When neutral aluminum on the indium site in trigonal ordered In$_{0.25}$Al$_{0.75}$As in P3m1, #156 (32-atom cell) is calculated with HSE06, the calculated largest energy gap near the Fermi level is 2.016 eV and the calculated electronic gap between occupied and empty levels is 2.016 eV.
When a neutral Ca-on-Rh antisite in Ca2RhN2 in I4/mmm (25-atom cell) is calculated with HSE06, the average DOS within approximately ±0.4 eV of the Fermi level is 0.402 states/eV per atom.
We ran optB86b-vdW+SOC on the (110) surface of IrCoGe2 in Fm-3m (8.5 Å film) and found that its average DOS within approximately ±0.2 eV of the Fermi level is 0.693 states/eV per atom, its largest local magnetic moment (spin contribution) is 0.454 Bohr magnetons and its maximum absolute local orbital moment is 0.026 Bohr magnetons.
We ran PBEsol on cubic TiPdZn$_2$ in F$\bar{4}$3m, #216 (remark: without LO-TO splitting) and found that its top zone-centre optical mode is 247 cm⁻¹.
When orthorhombic TaCo in Cmcm, #63 is calculated with r2SCAN+rVV10, the volume per atom is 13.8 A^3/atom.
We ran PBEsol on tetragonal PtNi$_4$Cu$_4$ in I4/mmm, #139 and found that its E$_f$ is -0.01 eV per atom.
When HfCoAl2 in Cmcm is calculated with MACE-MPA-0 (machine-learned potential), the Hill shear modulus is 73.89 GPa, the VRH-averaged elastic modulus E is 189.4 GPa, the Voigt-Reuss-Hill Poisson ratio ν$_{VRH}$ is 0.282, the v$_L$ (polycrystal) is 5.563 km s⁻¹, the transverse acoustic velocity v$_T$ in polycrystalline form is 3.067 km s⁻¹ and the Debye temperature from elastic constants is 409.0 K.
When a neutral Ta vacancy in TiTa2AlC2 in P63/mmc (48-atom cell) is calculated with GAM, the average DOS within approximately ±0.4 eV of the Fermi level is 0.310 states/eV per atom.
When a neutral Cu vacancy (5-fold site) in Ca2Cu3NiAs4 in P-4m2 (30-atom cell, from the pure elements) is calculated with HSE06 (remark: doubtful: it includes the strain energy of another functional's geometry), the defect formation energy is 0.35 eV.
When the (110) surface of cubic Sr$_2$HgGe in Fm$\bar{3}$m, #225 (10.9 Å film) is calculated with AM05 (remark: doubtful: it includes the strain energy of another functional's geometry), the surface energy per unit area is 0.75 J m-2.
We ran EAM (force field) on rhombohedral PdNiCu$_2$ in R$\bar{3}$m, #166 and found that its Hill shear modulus is 41.58 GPa, its VRH-averaged elastic modulus E is 113.1 GPa, its c$_{11}$ is 206.9 GPa, its c$_{12}$ is 106.3 GPa, its c$_{13}$ is 88.05 GPa and its c$_{33}$ is 235.3 GPa.
We ran HSE06 on the (010) surface of monoclinic NiWO$_4$ in P2/c, #13 (16.9 Å film) (remark: not the ground state) and found that its surface energy per unit area is 0.92 J m-2.
When Ti2TaMo3 in P4mm is calculated with HSE06 (remark: doubtful: it includes the strain energy of another functional's geometry), the E$_f$ is -0.07 eV per atom.
When the (110) surface of Ba3Mg2Zn in P4/mmm (11.6 Å film) is calculated with r²SCAN, the surface energy per unit area is 0.44 J m-2.
We ran PBEsol on orthorhombic InBr$_2$ in Pnna, #52 and found that its volume per atom is 34.5 A^3/atom.
We ran HSE06 on a neutral Ag interstitial in AgAuS2 in C2/m (36-atom cell) and found that its calculated largest energy gap near the Fermi level is 0.486 eV and its calculated electronic gap between occupied and empty levels is 0.000 eV.